Simulation summary

1. HfPdAu4 (C2/m): r2SCAN Im ε_inter at ħω = 3 eV 18, Im ε_inter at ħω = 5 eV 8.7
2. Rh2MoO6 (P42/mnm): r2SCAN Im ε_inter at ħω = 0.5 eV 1.8, Im ε_inter at ħω = 0.75 eV 2.3, Im ε_inter at ħω = 1 eV 3.7, Im ε_inter at ħω = 1.25 eV 7.5, Im ε_inter at ħω = 1.5 eV 16, Im ε_inter at ħω = 2 eV 16
3. La7Bi3N2 (I4/mmm): r2SCAN+rVV10 Im ε_inter at ħω = 3 eV 11, Im ε_inter at ħω = 5 eV 9.9
4. CaRh3Zn2 (P6/mmm): r2SCAN Im ε_inter at ħω = 0.5 eV 45, Im ε_inter at ħω = 0.75 eV 93, Im ε_inter at ħω = 1 eV 74, Im ε_inter at ħω = 1.25 eV 42, Im ε_inter at ħω = 1.5 eV 30, Im ε_inter at ħω = 2 eV 19
5. La2InGa2 (Cmmm): r2SCAN Im ε_inter at ħω = 0.5 eV 44, Im ε_inter at ħω = 0.75 eV 31, Im ε_inter at ħω = 1 eV 29, Im ε_inter at ħω = 1.25 eV 31, Im ε_inter at ħω = 1.5 eV 26, Im ε_inter at ħω = 2 eV 22
6. Sc5Sn (Cmmm): r2SCAN Im ε_inter at ħω = 0.5 eV 67, Im ε_inter at ħω = 0.75 eV 48, Im ε_inter at ħω = 1 eV 31, Im ε_inter at ħω = 1.25 eV 21, Im ε_inter at ħω = 1.5 eV 17, Im ε_inter at ħω = 2 eV 14
7. NiRu2B2 (P4/mbm): r2SCAN Im ε_inter at ħω = 3 eV 13, Im ε_inter at ħω = 5 eV 9.7
8. Mg8RhPd2 (C2/m): r2SCAN Im ε_inter at ħω = 3 eV 6.9, Im ε_inter at ħω = 5 eV 3.2
9. La2MgNi3Ge4 (P-4m2): r2SCAN Im ε_inter at ħω = 0.5 eV 43, Im ε_inter at ħω = 0.75 eV 30, Im ε_inter at ħω = 1 eV 23, Im ε_inter at ħω = 1.25 eV 18, Im ε_inter at ħω = 1.5 eV 15, Im ε_inter at ħω = 2 eV 13
10. TiCo4Al3 (I4/mmm): r2SCAN Im ε_inter at ħω = 0.5 eV 19, Im ε_inter at ħω = 0.75 eV 14, Im ε_inter at ħω = 1 eV 15, Im ε_inter at ħω = 1.25 eV 18, Im ε_inter at ħω = 1.5 eV 20, Im ε_inter at ħω = 2 eV 15
11. Ag2AuZn8 (C2/m): r2SCAN Im ε_inter at ħω = 0.5 eV 103, Im ε_inter at ħω = 0.75 eV 66, Im ε_inter at ħω = 1 eV 51, Im ε_inter at ħω = 1.25 eV 38, Im ε_inter at ħω = 1.5 eV 34, Im ε_inter at ħω = 2 eV 26
12. Sr2PdZn5 (Cmcm): r2SCAN Im ε_inter at ħω = 3 eV 7.1, Im ε_inter at ħω = 5 eV 3.4
13. EuGdH4 (P4/mmm): r2SCAN Im ε_inter at ħω = 0.5 eV 9.4, Im ε_inter at ħω = 0.75 eV 24, Im ε_inter at ħω = 1 eV 7.1, Im ε_inter at ħω = 1.25 eV 2.8, Im ε_inter at ħω = 1.5 eV 2.5, Im ε_inter at ħω = 2 eV 2.8
14. WRhZn (P4/nmm): r2SCAN Im ε_inter at ħω = 3 eV 20, Im ε_inter at ħω = 5 eV 14
15. Ca3MnAl3Si2 (P-62m): r2SCAN Im ε_inter at ħω = 3 eV 16, Im ε_inter at ħω = 5 eV 6.6
16. AgAuBi6 (R-3): r2SCAN+rVV10 Im ε_inter at ħω = 0.5 eV 200, Im ε_inter at ħω = 0.75 eV 92, Im ε_inter at ħω = 1 eV 64, Im ε_inter at ħω = 1.25 eV 46, Im ε_inter at ħω = 1.5 eV 33, Im ε_inter at ħω = 2 eV 25
17. Ca2Pd5Ga4 (Fmmm): r2SCAN Im ε_inter at ħω = 0.5 eV 90, Im ε_inter at ħω = 0.75 eV 56, Im ε_inter at ħω = 1 eV 43, Im ε_inter at ħω = 1.25 eV 26, Im ε_inter at ħω = 1.5 eV 18, Im ε_inter at ħω = 2 eV 12
18. YZr5N6 (C2/m): r2SCAN Im ε_inter at ħω = 3 eV 0.74, Im ε_inter at ħω = 5 eV 5.0
19. SrCaY2 (P4mm): r2SCAN Im ε_inter at ħω = 0.5 eV 54, Im ε_inter at ħω = 0.75 eV 42, Im ε_inter at ħω = 1 eV 35, Im ε_inter at ħω = 1.25 eV 28, Im ε_inter at ħω = 1.5 eV 21, Im ε_inter at ħω = 2 eV 11
20. SrYPd2In4 (Amm2): r2SCAN Im ε_inter at ħω = 0.5 eV 61, Im ε_inter at ħω = 0.75 eV 43, Im ε_inter at ħω = 1 eV 29, Im ε_inter at ħω = 1.25 eV 23, Im ε_inter at ħω = 1.5 eV 20, Im ε_inter at ħω = 2 eV 18
21. VPt2Ag (P4/mmm): r2SCAN Im ε_inter at ħω = 0.5 eV 85, Im ε_inter at ħω = 0.75 eV 57, Im ε_inter at ħω = 1 eV 42, Im ε_inter at ħω = 1.25 eV 37, Im ε_inter at ħω = 1.5 eV 30, Im ε_inter at ħω = 2 eV 30
22. Sc2PdGa9 (P4/mmm): r2SCAN Im ε_inter at ħω = 3 eV 15, Im ε_inter at ħω = 5 eV 9.0
23. Y2NiSn (P21/m): r2SCAN Im ε_inter at ħω = 0.5 eV 29, Im ε_inter at ħω = 0.75 eV 31, Im ε_inter at ħω = 1 eV 36, Im ε_inter at ħω = 1.25 eV 27, Im ε_inter at ħω = 1.5 eV 20, Im ε_inter at ħω = 2 eV 19
24. LaAuIn3 (I4mm): r2SCAN Im ε_inter at ħω = 3 eV 18, Im ε_inter at ħω = 5 eV 4.9
25. Mg3NbRh4 (I4/mmm): r2SCAN Im ε_inter at ħω = 0.5 eV 64, Im ε_inter at ħω = 0.75 eV 44, Im ε_inter at ħω = 1 eV 41, Im ε_inter at ħω = 1.25 eV 30, Im ε_inter at ħω = 1.5 eV 29, Im ε_inter at ħω = 2 eV 21
26. BaPdGeSi2 (I4mm): r2SCAN Im ε_inter at ħω = 0.5 eV 71, Im ε_inter at ħω = 0.75 eV 36, Im ε_inter at ħω = 1 eV 37, Im ε_inter at ħω = 1.25 eV 18, Im ε_inter at ħω = 1.5 eV 12, Im ε_inter at ħω = 2 eV 13
27. Nb14IrGa (Cmmm): r2SCAN Im ε_inter at ħω = 0.5 eV 153, Im ε_inter at ħω = 0.75 eV 81, Im ε_inter at ħω = 1 eV 55, Im ε_inter at ħω = 1.25 eV 42, Im ε_inter at ħω = 1.5 eV 37, Im ε_inter at ħω = 2 eV 25
28. VMoCo6 (P-6m2): r2SCAN Im ε_inter at ħω = 0.5 eV 51, Im ε_inter at ħω = 0.75 eV 46, Im ε_inter at ħω = 1 eV 53, Im ε_inter at ħω = 1.25 eV 55, Im ε_inter at ħω = 1.5 eV 61, Im ε_inter at ħω = 2 eV 62
29. AcMg2Au (Cmcm): r2SCAN Im ε_inter at ħω = 0.5 eV 56, Im ε_inter at ħω = 0.75 eV 46, Im ε_inter at ħω = 1 eV 32, Im ε_inter at ħω = 1.25 eV 27, Im ε_inter at ħω = 1.5 eV 28, Im ε_inter at ħω = 2 eV 25
30. TiIr2Pt (P4/mmm): r2SCAN Im ε_inter at ħω = 3 eV 40, Im ε_inter at ħω = 5 eV 8.0
31. HfRhPtAl (I-4m2): r2SCAN Im ε_inter at ħω = 0.5 eV 43, Im ε_inter at ħω = 0.75 eV 30, Im ε_inter at ħω = 1 eV 27, Im ε_inter at ħω = 1.25 eV 25, Im ε_inter at ħω = 1.5 eV 23, Im ε_inter at ħω = 2 eV 23
32. TaNiIrPt (I-4m2): r2SCAN Im ε_inter at ħω = 0.5 eV 57, Im ε_inter at ħω = 0.75 eV 38, Im ε_inter at ħω = 1 eV 32, Im ε_inter at ħω = 1.25 eV 23, Im ε_inter at ħω = 1.5 eV 22, Im ε_inter at ħω = 2 eV 19